According to DFT-r2SCAN, Cl2 I2 In2 Rb1 Tl1 in P2/m (remark: doubtful: the cell and its end members may not have kept one structure) has a RbTlIn2I4–RbTlIn2Cl4 mixing energy (P2/m endmembers as reference) of 58.38 meV per atom.